Simulation summary

Crystal & Symmetry & Theory & Average DOS within approximately ±0.4 eV of the Fermi level [states/eV per atom] & Unscreened plasma energy averaged over polarisation directions [eV] & Orientation-averaged ρλ product [10⁻¹⁶ Ω m²] \\
\hline
fluorite-type LuH2 & Fm-3m & GGA-PBEsol & 0.191 & 5.135 & 13.73 \\